{"formula": "In₅P₄Sb", "sg": "I4̄m2, no. 119", "xc": "PET-OMat-S (machine-learned potential)", "VRH shear modulus G [GPa]": 26.46, "VRH Young's modulus [GPa]": 67.89, "elastic modulus C11 [GPa]": 93.29, "elastic modulus C12 [GPa]": 23.14, "elastic modulus C13 [GPa]": 40.31, "elastic modulus C33 [GPa]": 74.71}
{"formula": "AlGa₂Ta", "sg": "I4̄m2, no. 119", "case": "(100) surface plane, slab thickness = 3.8 Å", "xc": "PBEsol", "density of states N(E) averaged over approximately EF ± 0.2 eV [states/eV per atom]": 0.630}
{"formula": "Bi", "case": "(112̄0)-oriented film, about 14 Å thick, with tin in place of the outermost bismuth", "xc": "PBE", "nearest-neighbor distance averaged over all atoms [Å]": 3.051, "out-of-plane distance between the outermost atoms [Å]": 11.09, "separation between a replacement atom and the closest atom in the rest of the thin film [Å]": 3.046}
{"formula": "InAlSbAs", "sg": "P3m1", "case": "(11-20) surface, 6.6 Å film", "xc": "PBEsol0", "computed smallest direct gap [eV]": 2.303}
{"formula": "SnGeSSe", "sg": "R3m, no. 160", "case": "neutral Ge monovacancy, 28-atom cell, chemical potentials of the pure elements", "xc": "r2SCAN", "energy of formation [eV]": 0.29}
{"formula": "ZrCdN₂", "sg": "R3̄m, no. 166", "case": "O atom occupying a N lattice site, 1 in every 14 substituted", "xc": "r2SCAN", "computed maximum gap around the Fermi energy [eV]": 2.194, "computed energy gap between occupied and unoccupied states [eV]": 0.000}
{"formula": "Al₃In₃SbP₂As₃", "sg": "P31m, no. 157", "xc": "LDA", "remark": "doubtful: it includes the strain energy of another functional's geometry", "enthalpy of formation [eV/atom]": -0.27}
{"formula": "IrPt3Si4", "sg": "Pm", "case": "Zn substituting for Si (site 4 of 4), 1 in 16", "xc": "r2SCAN", "density of states N(E) averaged over approximately EF ± 0.4 eV [states/eV per atom]": 0.205}